Simulation summary

crystal; space group; case; functional; remark; intragranular κ_lat along the a axis (grain size 100 nm) [W/mK]; b-axis κ_ph within one 100 nm crystallite [W/mK]; c-axis lattice thermal conductivity of a single 100 nm grain [W/mK]
MnScIrO6; No. 163; temperature: 300 K; r2SCAN+U; "metallic, and in good metals electrons carry most of the heat; the lattice part leaves out scattering by electrons, so may be too high"; 5.3; 5.3; 4.7